Computed values

r2SCAN+rVV10 predicts that a slab model of the monoclinic ZrO₂ (111) surface (P21/c, free-standing, 5 cation layers) (clean surface, 2×1 supercell) (remark: not checked against measurements) has an average bond length d_avg of surface O coordinated to 2 metal atoms of 2.01 Å, a mean Bader charge of 2-coordinate oxygen at the surface of -1.26 e, an average bond length d_avg of surface O coordinated to 3 metal atoms of 2.16 Å, a mean Bader charge of 3-coordinate oxygen at the surface of -1.34 e, an average bond length d_avg of surface O coordinated to 4 metal atoms of 2.22 Å and a mean Bader charge of 4-coordinate oxygen at the surface of -1.35 e.